DFT results

Formula & Case & Functional & Remark & ¹¹⁵In quadrupolar coupling constant C_Q [MHz] \\
\hline
amorphous InGaZnO$_{4}$ quenched at 270 K/ps & In atom (bonded to 5 O; 3.05 Å from the defect) at interstitial H (charge +1; as a hydroxyl; nearest metals In at 2.7 Å, Zn at 2.8 Å, In at 2.8 Å, In at 3.1 Å and In at 3.1 Å) & LAK on r2SCAN geometries & such values missed their lab check, which had only other elements; a learned potential made the glass; includes a lasting rearrangement of the glass & -256 \\